First-principles data

| formula | case | theory | molar reaction entropy Δ_rS at T = 298 K and p = 1 bar [J/(mol K)] | vibrational zero-point term in Δ_rH [kJ mol⁻¹] |
|---|---|---|---|---|
| gas-phase ligand exchange Rh(C2H4)2(acac) + Si2H6 → RhH(C2H4)2 + CH3C(O)CHC(CH3)OSiH2SiH3 | acac: acetylacetonate | ωB97X-D3(BJ) | 44.7 | -3.2 |
| gas-phase reaction Zr(CH3O)2Cl2 + CH3OH → Zr(CH3O)3Cl + HCl | - | ωB97X-D3(BJ) | -13.6 | -12.0 |